Computed values

## MnSnSe3 in R3, uniaxial strain ε = +1% along [0001]
WC results
magnetization M: 0.70 μB per atom

## ScBiAl2O6 in R3
HSE results
calculated energy band gap: 4.19 eV

## MoAs in P63/mmc
PET-OMat-S (machine-learned potential) results
V/N: 16.3 Å3/atom

## NbReS4, isolated sheet
GGA-PBE results
conduction band minimum below the vacuum level: 4.51 eV

## ordered AlAs0.5Sb0.5 in R3m
LDA results
formation energy: -0.31 eV per atom

## tetragonal LiInO2
LDA results
direction-averaged hole mass mh (harmonic mean): 0.995 m_e

## Cd3In2SiO8 in Cm
MACE-MPA-0 (machine-learned potential) results
V/N: 13.6 Å3/atom

## InBPAs in Pmm2
PET-OMat-S (machine-learned potential) results
lowest zone-center optical phonon frequency (negative if imaginary): 85.52 cm^-1

## ordered Ge1.5Si0.5C in P63/mmc
r²SCAN results
formation energy: 1.00 eV per atom

## MnTe in P63/mmc, under biaxial strain of -1.5% in the (0001) plane
GGA-PBE results
strain energy Es: 3.162 meV per atom
mean in-plane normal stress in the tension-positive convention: -1.361 GPa

## ordered Zr0.5Ti0.5Si2 in F222, under biaxial strain of +1.6% in the (001) plane
GGA-PBE results
remark: doubtful
strain energy Es: 6.585 meV per atom

## bcc Fe in Im-3m
r²SCAN results
B0: 185 GPa
expt.: bulk modulus 170 GPa (isothermal)

## AlVO4 in Cmmm
AM05 results
calculated min. direct gap: 0.159 eV

## FeGe2 in Fmmm, under biaxial strain of +2% in the (110) plane
RPBE results
magnetization M: 0.00 μB per atom

## Sn2OH2 in C2/m, under biaxial strain of -0.75% in the (010) plane
LDA results
strain energy Es: 0.449 meV per atom
mean in-plane normal stress in the tension-positive convention: -0.637 GPa

## Na2PtVO4 in C2/m
GGA-PBE results
V/N: 13.8 Å3/atom